| Compound | Space group | Case | Method | Remark | Result |
|---|---|---|---|---|---|
| CaIrGaSn | Cmc21 | (010) surface, 10.5 Å film | DFT-HSE06 | doubtful | near-Fermi-level density of states (DOS, window half-width ≈ 0.2 eV) 0.387 states/eV per atom |
| YScInAl | F-43m | - | rev-vdW-DF2 | - | near-Fermi-level density of states (DOS, window half-width ≈ 0.2 eV) 0.486 states/eV per atom |
| intermetallic Ni<sub>2</sub>CuAl | Pmmm, no. 47 | - | HSE12s | - | near-Fermi-level density of states (DOS, window half-width ≈ 0.2 eV) 0.229 states/eV per atom; mean Fermi velocity ⟨v<sub>F</sub>⟩ 8.857 10⁵ m/s |
| (110) intermetallic CrNi<sub>5</sub>Zn<sub>4</sub> surface | P4/mmm, no. 123 | t<sub>film</sub> = 5.5 Å | DFT-r2SCAN | doubtful: the cells may be in different spin or electronic states, so their differences needn't come from the stated change | near-Fermi-level density of states (DOS, window half-width ≈ 0.2 eV) 0.558 states/eV per atom |
| yttrium gallium silicide Y<sub>2</sub>GaSi<sub>2</sub> | Immm, no. 71 | - | DFT-HSE06 | - | near-Fermi-level density of states (DOS, window half-width ≈ 0.2 eV) 0.401 states/eV per atom |
| (100) intermetallic Ru<sub>3</sub>Co<sub>3</sub>Ni<sub>2</sub>Al<sub>4</sub> surface | P2/m, no. 10 | t<sub>film</sub> = 6.1 Å | DFT-PBEsol | - | near-Fermi-level density of states (DOS, window half-width ≈ 0.2 eV) 1.150 states/eV per atom; spin polarization P close to the Fermi level -30.23 %; maximum atom-resolved spin moment 1.198 μ_B |
| (001) intermetallic Pd<sub>8</sub>AuSn<sub>2</sub> surface | Immm, no. 71 | t<sub>film</sub> = 17.9 Å | DFT-r2SCAN | - | near-Fermi-level density of states (DOS, window half-width ≈ 0.2 eV) 0.410 states/eV per atom |
| Ti2CrZn | P4/mmm | (110) surface, 8.7 Å film | DFT-r2SCAN | - | near-Fermi-level density of states (DOS, window half-width ≈ 0.2 eV) 1.270 states/eV per atom |
| (101) tetragonal pentavanadium trisilicide surface | - | t<sub>film</sub> = 6.3 Å | DFT-PBEsol | - | near-Fermi-level density of states (DOS, window half-width ≈ 0.2 eV) 0.928 states/eV per atom |
| intermetallic LaZnGa<sub>3</sub> | - | thin film exposing the (100) face, roughly 9 Å in thickness, outermost Ga sites occupied by In | DFT-r2SCAN | doubtful | near-Fermi-level density of states (DOS, window half-width ≈ 0.2 eV) 0.323 states/eV per atom |
| (110) intermetallic Ta<sub>3</sub>Cr surface | P4/mmm, no. 123 | t<sub>film</sub> = 8.9 Å | DFT-PBEsol | - | near-Fermi-level density of states (DOS, window half-width ≈ 0.2 eV) 1.056 states/eV per atom |
| (110) intermetallic BaYIn<sub>2</sub> surface | P4/mmm, no. 123 | t<sub>film</sub> = 5.5 Å | DFT-r2SCAN | - | near-Fermi-level density of states (DOS, window half-width ≈ 0.2 eV) 0.802 states/eV per atom |
| Np<sub>2</sub>NSb | R-3m, no. 166 | - | DFT-HSE06 | - | near-Fermi-level density of states (DOS, window half-width ≈ 0.2 eV) 0.384 states/eV per atom; spin polarization P close to the Fermi level 8.07 %; maximum atom-resolved spin moment 3.311 μ_B |
| MoAs2 | C2/m | (110) surface, 9.1 Å film | DFT-PBEsol | - | near-Fermi-level density of states (DOS, window half-width ≈ 0.2 eV) 0.605 states/eV per atom |
| (101) intermetallic Ba<sub>5</sub>Zn<sub>4</sub>Ga surface | P4/mmm, no. 123 | t<sub>film</sub> = 11.7 Å | DFT-HSE06 | doubtful | near-Fermi-level density of states (DOS, window half-width ≈ 0.2 eV) 0.732 states/eV per atom |
| calcium aluminum silicide CaAlSi | I4<sub>1</sub>md, no. 109 | (100) slab, t<sub>film</sub> = 6.3 Å | DFT-PBEsol | - | near-Fermi-level density of states (DOS, window half-width ≈ 0.2 eV) 0.702 states/eV per atom |
| (110) intermetallic NiAu<sub>4</sub>Cu<sub>5</sub> surface | P4/mmm, no. 123 | t<sub>film</sub> = 4.1 Å | r2SCAN+rVV10 | - | near-Fermi-level density of states (DOS, window half-width ≈ 0.2 eV) 0.544 states/eV per atom |
| CaNiPN | - | thin film exposing the (100) face, ≈7-Å-thick layer, indices in the ordered crystal's lattice basis | SCAN+rVV10 | - | near-Fermi-level density of states (DOS, window half-width ≈ 0.2 eV) 0.404 states/eV per atom |
| Fe4IrAl5 | P4/mmm | (110) surface, 6.1 Å film | HISS | - | near-Fermi-level density of states (DOS, window half-width ≈ 0.2 eV) 0.237 states/eV per atom; spin polarization P close to the Fermi level 12.05 %; maximum atom-resolved spin moment 2.800 μ_B |
| (110) intermetallic NbRuCu surface | I4mm, no. 107 | t<sub>film</sub> = 9.1 Å | HISS | - | near-Fermi-level density of states (DOS, window half-width ≈ 0.2 eV) 0.463 states/eV per atom |
| (0001) intermetallic Pu<sub>2</sub>TaRh<sub>9</sub> surface | P-3m1, no. 164 | t<sub>film</sub> = 20.4 Å | DFT-PBEsol | - | near-Fermi-level density of states (DOS, window half-width ≈ 0.2 eV) 2.959 states/eV per atom |
| (001) B20 nickel monosilicide surface | - | t<sub>film</sub> = 8.9 Å | BLYP | - | near-Fermi-level density of states (DOS, window half-width ≈ 0.2 eV) 0.310 states/eV per atom |
| C40 TaSi2 | P6422 | (11-20) surface, 7.9 Å film | DFT (LDA) | - | near-Fermi-level density of states (DOS, window half-width ≈ 0.2 eV) 0.514 states/eV per atom |
| (10-10) intermetallic Ni<sub>2</sub>Sn surface | P6<sub>3</sub>/mmc, no. 194 | t<sub>film</sub> = 11.0 Å | HISS | - | near-Fermi-level density of states (DOS, window half-width ≈ 0.2 eV) 0.460 states/eV per atom |
| (010) intermetallic TiV<sub>4</sub>Cr surface | C2/m, no. 12 | t<sub>film</sub> = 4.1 Å | r2SCAN+rVV10 | - | near-Fermi-level density of states (DOS, window half-width ≈ 0.2 eV) 1.493 states/eV per atom |
| Ti2In2N | R-3m | - | SG4 | - | near-Fermi-level density of states (DOS, window half-width ≈ 0.2 eV) 0.570 states/eV per atom |
| (11-20) intermetallic BaYPd<sub>2</sub>Ga<sub>2</sub> surface | P-3m1, no. 164 | t<sub>film</sub> = 6.8 Å | r2SCAN+SOC | - | near-Fermi-level density of states (DOS, window half-width ≈ 0.2 eV) 0.874 states/eV per atom |
| (100) intermetallic Ta<sub>2</sub>Mo surface | C2/m, no. 12 | t<sub>film</sub> = 8.0 Å | DFT-r2SCAN | - | near-Fermi-level density of states (DOS, window half-width ≈ 0.2 eV) 1.032 states/eV per atom |
| (001) intermetallic Ta<sub>2</sub>Mo<sub>3</sub> surface | P4/mmm, no. 123 | t<sub>film</sub> = 8.0 Å | DFT-PBEsol | - | near-Fermi-level density of states (DOS, window half-width ≈ 0.2 eV) 1.455 states/eV per atom |
| yttrium zirconium phosphide Y<sub>2</sub>ZrP<sub>3</sub> | I4/mmm, no. 139 | (100) slab, t<sub>film</sub> = 7.7 Å | HSEsol+SOC | - | near-Fermi-level density of states (DOS, window half-width ≈ 0.2 eV) 0.251 states/eV per atom |
| (100) intermetallic La<sub>2</sub>Ni<sub>2</sub>Ga surface | C2/c, no. 15 | t<sub>film</sub> = 13.6 Å | r2SCAN+rVV10 | - | near-Fermi-level density of states (DOS, window half-width ≈ 0.2 eV) 0.642 states/eV per atom |
| Nb4InC2Se | P-6m2 | (11-20) surface, 4.8 Å film | DFT-PBEsol | - | near-Fermi-level density of states (DOS, window half-width ≈ 0.2 eV) 0.644 states/eV per atom |